First-principles data

DFT (LDA) predicts that BaCaCd2Bi4 (Imma, no. 74) has a computed band gap of 0.00 eV.